First-principles data

compound	space group	case	method	magnetic moment per atom [μ_B/atom]
HfCoNiSi2	I-4m2	(100) surface, 5.6 Å film	LDA	0.0
BeCo intermetallic	Pm-3m	(110) surface, 11.0 Å film	LDA	0.2
FeCo2NiB2 (iron cobalt nickel boride)	Fmm2	(110) surface, 7.2 Å film	GGA-PBEsol	0.8
Ni2SbPS6	P31m	-	LDA	0.1
CoCu	P-6m2	(11-20) surface, 3.7 Å film	GGA-PBE	0.9
Fe3Pt intermetallic	-	thin (111)-oriented layer, about 9 Å thick, with Cu for the outermost Fe	GGA-PBE	1.2
Ti3Co3Si2Ge	P-6	-	GGA-PBE	0.0
MnCoAs (manganese cobalt arsenide)	Pmm2	(100) surface, 8.8 Å film	LDA	1.0